First-principles data

Calculations on Fe replacing Si (Fe_{Si}) in 4H-silicon carbide in P6₃mc, hexagonal (4H polytype, charge -1, spin 5/2, on the hexagonal site of Si, about C3v symmetry, nucleus: C with 3 Si at 1.84 to 1.85 Å and 1 Fe at 2.01 Å, 2.01 Å from the atom with the most spin, mean of 3 alike) with DFT-HSE06 yield an isotropic ¹³C hyperfine coupling a of 3.38 MHz, an axial ¹³C hyperfine coupling b (A∥ = a + 2b) of 2.81 MHz, a net spin on the atom (in its Voronoi cell) of 0.143 electrons, a net s spin on the atom (in its PAW sphere) of 0.004 electrons and a net p spin on the atom (in its PAW sphere) of 0.062 electrons.